Computed values

Task: estimate the r2SCAN result for an O atom (bonded to 2 In and 1 Ga; 3.05 Å from the defect) at interstitial H (charge -1; as H on metal; nearest metals In at 1.9 Å, In at 2.0 Å, Ga at 2.6 Å, Ga at 3.1 Å and In at 3.1 Å) in amorphous InGaZnO_x (In/Ga/Zn molar ratio 2/2/1) (remark: such values missed their lab check; a learned potential made the glass; usually not the lowest form at this charge).
Answer: NQCC C_Q for ¹⁷O 5.51 MHz and electric field gradient asymmetry parameter 0.47

Task: estimate the r²SCAN+rVV10 result for W(NtBu)2(NMe2)2 adsorbed on Si0.5Ge0.5(100)-(2×1), with one H on each dimer atom (coverage 0.41 per nm², intact) (remark: not checked against measurements; one random arrangement of the alloy).
Answer: adsorption energy E_ads (negative = exothermic) -0.71 eV

Q: What does r²SCAN+rVV10 give for the reaction MoF6 → MoF5* + F* at a full inhibitor layer of acetylacetone (enol) (bound by Hacac → C5H7O2* + ½ H2; 2.7 per nm²) on bare W(110) slab (1.48 nm² cell) (remark: not checked against measurements; the inhibitors move aside, over an unknown barrier)?
A: The reaction energy with the products still adsorbed, referenced to the separated reactants is -2.53 eV.

Task: estimate the r2SCAN result for Hf on Ga's site with added H near the interface of amorphous HfO2 on amorphous InGa3Zn2O8 (2.8 Å into the amorphous InGa3Zn2O8 from interface 1) (remark: one site in one model; includes a wider rearrangement of the stack; not checked against measurements).
Answer: ΔE of the passivation reaction with H2 molecules as reference, EF = midgap of a-InGa3Zn2O8 (ΔE < 0 exothermic) -1.89 eV